Simulation summary

formula	symmetry	theory	remark	energy of mixing from Ir4Cd3Si and Ir4Mg3Si in the I4/mmm structure [meV/atom]
Ir₄MgCd₂Si	Amm2, orthorhombic	DFT-LDA	doubtful: it includes the strain energy of another functional's geometry	-13.08
Ir₄Mg₂CdSi	Fmm2, orthorhombic	r2SCAN+SOC	doubtful: it includes the strain energy of another functional's geometry	-25.94